First-principles data

1. InGaZnO4 (P2/m), N on O's site next to N on O's site, Ga and Zn ordered in rows, charge +2, spin 1, on the O site with 2 Ga and 2 Zn at a mean 1.99 Å and the O site with 3 In and 1 Zn at a mean 2.12 Å, about C1 symmetry, nucleus: O with 2 Ga at 1.85 to 2.13 Å and 2 Zn at 2.03 to 2.04 Å, 4.04 Å from the atom with the most spin: DD-PBE0 on HSE06 geometries (remark: the ground state is unsure) a_iso(¹⁷O) -3.52 MHz, A_dip(¹⁷O) (A∥ = A_iso + 2A_dip) -0.91 MHz, oxygen-17 quadrupole coupling constant (QCC) -2.78 MHz, spin density integrated over the atom's Voronoi cell 0.013 electrons